At the hybrid DFT (HSE06) level, LiPdSr$_2$N (space group P4/mmm) shows an elastic modulus C$_{44}$ of 21.98 GPa, a ν$_H$ of 0.231, a longitudinal sound speed in the polycrystalline material of 4.428 km s⁻¹, an isotropic aggregate V$_S$ of 2.619 km s⁻¹ and a Debye temperature from elastic wave velocities of 310.2 K.
According to DFT (PBEsol), ZnBaLiF$_6$ (space group P312) has an elastic modulus C$_{44}$ of 29.54 GPa, a ν$_H$ of 0.342, a longitudinal sound speed in the polycrystalline material of 4.271 km s⁻¹, an isotropic aggregate V$_S$ of 2.094 km s⁻¹ and a Debye temperature from elastic wave velocities of 287.4 K.
At the PET-OMAD-S (machine-learned potential) level, ZnMg$_6$S$_2$Se$_5$ (space group R3m) shows an elastic modulus C$_{44}$ of 12.67 GPa, a ν$_H$ of 0.363, a longitudinal sound speed in the polycrystalline material of 4.667 km s⁻¹, an isotropic aggregate V$_S$ of 2.163 km s⁻¹ and a Debye temperature from elastic wave velocities of 249.7 K.
At the PET-OMat-S (machine-learned potential) level, In$_4$GeS$_3$ (space group I4/mmm) shows an elastic modulus C$_{44}$ of 26.30 GPa, a ν$_H$ of 0.299, a longitudinal sound speed in the polycrystalline material of 4.204 km s⁻¹, an isotropic aggregate V$_S$ of 2.252 km s⁻¹ and a Debye temperature from elastic wave velocities of 263.9 K.
According to PET-OMat-S+D3(BJ) (machine-learned potential), LaCsTe$_2$ (space group R3m) has an elastic modulus C$_{44}$ of 14.58 GPa, a ν$_H$ of 0.286, a longitudinal sound speed in the polycrystalline material of 2.880 km s⁻¹, an isotropic aggregate V$_S$ of 1.577 km s⁻¹ and a Debye temperature from elastic wave velocities of 150.3 K.
According to PET-MAD-S 1.6 (machine-learned potential), BiNa$_2$CsF$_6$ (space group R3) has an elastic modulus C$_{44}$ of 13.63 GPa, a ν$_H$ of 0.316, a longitudinal sound speed in the polycrystalline material of 3.176 km s⁻¹, an isotropic aggregate V$_S$ of 1.646 km s⁻¹ and a Debye temperature from elastic wave velocities of 212.8 K.
At the SevenNet-0 (machine-learned potential) level, AgScSe$_2$ (space group P3m1) shows an elastic modulus C$_{44}$ of 5.74 GPa, a ν$_H$ of 0.400, a longitudinal sound speed in the polycrystalline material of 3.585 km s⁻¹, an isotropic aggregate V$_S$ of 1.462 km s⁻¹ and a Debye temperature from elastic wave velocities of 170.0 K.
According to PET-OMat-S+D3(BJ) (machine-learned potential), Cd4Zn4S7Se (space group P3m1) has an elastic modulus C$_{44}$ of 15.73 GPa, a ν$_H$ of 0.354, a longitudinal sound speed in the polycrystalline material of 4.411 km s⁻¹, an isotropic aggregate V$_S$ of 2.096 km s⁻¹ and a Debye temperature from elastic wave velocities of 248.3 K.